tetragonal Al$_{5}$As$_{3}$P$_{2}$ (I$\bar{4}$m2), +1% biaxial strain in the (110) plane / r²SCAN / lowest zone-center optical phonon frequency (negative if imaginary) 81.74 cm-1 / average high-frequency dielectric constant 7.879 / zero-frequency electronic refractive index (directional average) 2.807